Simulation summary

compound & symmetry & case & functional & remark & result \\
\hline
ordered PbS0.25Se0.75 & P4/mmm & point defect Se_i×, 32-atom cell, μi = μi(pure element) & GGA-PBEsol & - & defect formation energy 1.52 eV \\
Ag1 Cr1 Se3 Sr1 & P21/m & point defect V_Cr×, 24-atom supercell & HSE & doubtful: the moment doesn't fit the electron count, so bands are partly filled on this k-mesh & theoretical widest gap near the Fermi level 0.855 eV; theoretical gap between filled and empty levels 0.000 eV; net spin moment of the cell 7 μB; largest spin moment on one atom 3.183 μB \\
N1 O2 Sr1 Ta1 & P4mm & point defect P_N, substitution level 1/6 & GGA-PBEsol & - & substitution energy 2.18 eV \\
Rh1 Ti2 & I4/mmm & point defect Ca_Rh, substitution level 1/9 & r²SCAN & - & substitution energy 4.87 eV \\